Computed values

Formula, Space group, Method, Bader charge of H [e]
Li4Pt9H27, P-3m1, r²SCAN, -0.14